| Formula | Functional | Result |
|---|---|---|
| insertion SiF2 + H3Si–NH2 → H3Si–SiF2–NH2 | OrbMol (a learned potential, on PBE0 structures) | E_bind of the complex 50.75 kJ/mol; insertion barrier relative to separated reactants 33.00 kJ/mol; ΔE of reaction -141.85 kJ/mol |
| Cu Σ3(112) grain boundary with a vacancy at the loose site (2-fold supercell) | DFT (r2SCAN) | segregation energy per point defect -0.141 eV; grain boundary excess energy 1.21 J/m²; grain boundary excess volume 0.432 angstrom |
| a-Ti0.50Si0.50/Si (contact sample 21, dopant: Se_Si, plane 3, site 2, NN: 4 Si) | DFT (r2SCAN) | ΔV on dopant incorporation 1.19 Å³; energy change remaining after removal of the dopant 0.0015 eV; absolute value of the volume change that persists after the dopant is removed 0.30 Å³ |
| a Σ3(111) grain boundary in Rh with Cl for its roomy atom and F for its tight atom, in a 3-fold cell | PET-MAD (a learned potential) | segregation energy per point defect -0.667 eV; grain boundary excess energy -1.11 J/m²; grain boundary excess volume 1.72 angstrom |